Calculated properties

With DFT (PBE), we obtain for ordered Sr0.5Ca0.5BrCl (R3m, no. 160) a mass density of 3.308 g/cm³, an average nearest-neighbor distance ⟨d_NN⟩ of 3.022 Å, an a of 5.058 Å, a lattice parameter c of 24.36 Å, an average bond length from Cl to its 4 closest atoms of 3.080 Å and an average bond length from Br to its 4 closest atoms of 3.081 Å.
With rev-vdW-DF2, we obtain for Zr incorporated on the Ta sublattice (Zr_{Ta}) (3-fold site) in Ta2NbN3 (P-6, no. 174) (25% Zr substitution) a DOS near E_F (about ±0.4 eV) of 0.139 states/eV per atom.
Calculations on the (010) surface of Cd4S2SeTe (Cm) (8.6 Å film) with DFT (r2SCAN) yield an E_vac − E_VBM of 5.96 eV.
With MACE-MPA-0+D3(BJ) (machine-learned potential), we obtain for Sc4InN5 (C2/m) a formation energy of -1.67 eV atom⁻¹.
With DFT (PBE), we obtain for Ag2GeWSe6 (R3) a calculated HOMO-LUMO energy gap ΔE_HL of 0.000 eV.
With DFT (r2SCAN), we obtain for tetragonal AIS a formation energy of -0.58 eV atom⁻¹.
Calculations on CoAg3 (Pm-3m, no. 221) with DFT (PBE) (remark: not the ground state) yield an electron spin polarization in an energy window around E_F of -67.49 %, a polycrystalline shear modulus in the Voigt-Reuss-Hill approximation of 31.77 GPa, a Young's modulus E in the Hill approximation of 85.96 GPa, a max. Γ phonon freq. (computed cell) of 178.1 1/cm, a highest spin moment of any atom of 1.828 μB and a ΔH_mix from the Fm-3m end members Ag and Co of 359.0 meV per atom.
Calculations on MgZn2-type BaMg2(10-10) surface (5.7-Å-thick slab) with DFT (PBEsol) yield a WF of 2.50 eV.
Calculations on As incorporated on the Si sublattice (As_{Si}) (site 1 of 5) in Si5C (C2/m, no. 12) (substitution level 1/20) with DFT (PBE) yield a lattice parameter c of 6.422 Å and an average distance from the dopant site to its 4 nearest neighbors of 2.390 Å.
Calculations on Pt5PdSi3(100) surface (C2, no. 5) (6.1-Å-thick slab) with DFT (PBE) yield a calculated band gap of 0.00 eV.
Calculations on BaScGa8 (C2/m, no. 12) with DFT (PBEsol) yield a V/N of 20.1 Å³ per atom.
Calculations on the neutral Sb vacancy (V_{Sb}) in Pd2BiSb (P-6m2, no. 187) (calculated in a cell of 32 atoms) with DFT (PBE) yield an avg. 1NN radial relaxation around the defect (+ outward, − inward) of 0.146 Å and a largest displacement of a host atom of 0.173 Å.
With DFT (LDA), we obtain for YIr2Si2(100) surface (I4/mmm, no. 139) (6.0-Å-thick slab) a WF of 4.70 eV.
Calculations on inverse Heusler Mn2RuSi with DFT (PBE) (remark: doubtful) yield a DOS near E_F (about ±0.4 eV) of 0.490 states/eV per atom, an electron spin polarization in an energy window around E_F of 78.81 % and a highest spin moment of any atom of 2.647 μB.
With HSE06@PBE, we obtain for zinc germanium nitride (R-3m, no. 166) a calculated largest spacing between adjacent energy levels near the Fermi level of 1.866 eV and a calculated HOMO-LUMO energy gap ΔE_HL of 1.866 eV. Experimentally, ZnGeN2 (orthorhombic, Pna21) has a band gap of 3.3 eV.
With PBE+D3(BJ), we obtain for 8H-zinc(II) sulfide a calculated largest spacing between adjacent energy levels near the Fermi level of 2.263 eV and a calculated HOMO-LUMO energy gap ΔE_HL of 2.263 eV. Experimentally, it has a band gap of 3.83 eV (8H).
Calculations on AgCuIn4(100) surface (I422, no. 97) (6.8-Å-thick slab) with AM05 yield a DOS near E_F (about ±0.2 eV) of 0.442 states/eV per atom.
Calculations on ordered NiGe0.5Si0.5 (Pmn21, no. 31) with PET-OMat-S (machine-learned potential) yield a bulk modulus B_0 of 148 GPa.
Calculations on BaSrTiSnO6 (Pmm2) with MACE-MPA-0 (machine-learned potential) yield an elastic Debye temperature θ_D of 502.9 K.
With DFT (PBE), we obtain for Sn incorporated on the Al sublattice (Sn_{Al}) in ordered Ga0.5Al0.5As (Pmn21, no. 31) (substitution level 1/8) a substitutional energy of 1.60 eV.
Calculations on the (10-10) surface of CaAgP (P-62m) (6.0 Å film) with PBE+D3(BJ) (remark: doubtful: it includes the strain energy of another functional's geometry) yield an E_surf of 1.42 J/m².
Calculations on a (001) film of Ir (about 10 Å thick, with Ru for the outermost Ir) with DFT (PBE) yield a DOS near E_F (about ±0.2 eV) of 1.168 states/eV per atom.
With DFT (PBEsol), we obtain for the neutral O vacancy (V_{O}) (next to 2 Ga) in ordered In0.5GaAl0.5O3 (Cm, no. 8) (calculated in a cell of 30 atoms) an avg. 1NN radial relaxation around the defect (+ outward, − inward) of -0.202 Å and a largest displacement of a host atom of 0.211 Å.
With DFT (PBE), we obtain for pyrochlore lanthanum hafnium oxide (Fd-3m, no. 227) an a of 10.83 Å. When it is measured, a = 10.78 Å (pyrochlore).